DFT results

Within r2SCAN meta-GGA, orthorhombic KSbO₃ in Cmcm is found to have a calculated Eg of 2.6 eV.
orthorhombic MnCdO₃ in Pnma was studied in r²SCAN+U, where its calculated Eg equals 0.6 eV.
Within HSE06 hybrid DFT, orthorhombic Mg₄AgLuS₆ in Fddd is found to have a calculated Eg of 3.3 eV.
Within HSE06 hybrid DFT, orthorhombic InAsSe in Pnma is found to have a calculated Eg of 1.2 eV.
orthorhombic GeSe₃ in Pbcm was studied in HSE06+D3, where its calculated Eg equals 1.4 eV. As measured, GeSe3 (amorphous) has an optical gap of 2.09 eV (film, PECVD, as-deposited, contains hydrogen, Tauc plot).
Within HSE06 hybrid DFT, tetragonal BeAg₂GeTe₄ in I-42m (remark: without spin-orbit coupling) is found to have a calculated Eg of 0.2 eV.
Within HSE06 hybrid DFT, triclinic InAgSi₂AsP₃ in P1 is found to have a calculated Eg of 1.6 eV.
trigonal NiAg₆Ge₂O₆ in P-31m was studied in r2SCAN meta-GGA, where its calculated Eg equals 0.0 eV.
monoclinic TiZnO₃ in P2₁/c was studied in r²SCANh, where its calculated Eg equals 4.2 eV. In experiments on TiZnO3 (R-3), the band gap is 3.1 eV.
Within HSE06 hybrid DFT, rhombohedral GaAsSe in R-3m is found to have a calculated Eg of 1.0 eV.
orthorhombic HfGeO₄ in Cmcm was studied in r²SCANh, where its calculated Eg equals 4.5 eV.
monoclinic Sc₂Si₂O₇ in P2₁/c was studied in r2SCAN meta-GGA, where its calculated Eg equals 5.2 eV.
Within r2SCAN meta-GGA, rhombohedral VTiO₂ in R-3m is found to have a calculated Eg of 0.0 eV.
Cs2SrGeO4 in I-4 was studied in DD-r²SCANH with spin-orbit coupling, where its calculated Eg equals 6.6 eV.
rhombohedral Sn₆TlZn₇K₃Sb₁₀ in R3c was studied in HSE06 hybrid DFT, where its calculated Eg equals 0.5 eV.
Within DD-RSH-CAM with spin-orbit coupling, cubic Ta₄K₃RbO₁₂ in Im-3m is found to have a calculated Eg of 4.5 eV.